Calculated properties

| Formula | Space group | System | Theory | Result |
|---|---|---|---|---|
| LaPdAuSn2 | P4/nmm | +1.5% uniaxial strain along [110] | vdW-DF-C09 | DOS near E$_{F}$ (about ±0.2 eV) 0.410 states/eV per atom; ΔE vs. the undeformed cell 1.140 meV per atom; uniaxial stress (+ tensile, − compressive) 1.006 GPa |
| Ru$_{2}$CoAl$_{4}$ | P4/mmm | - | rev-vdW-DF2 | DOS near E$_{F}$ (about ±0.2 eV) 0.293 states/eV per atom |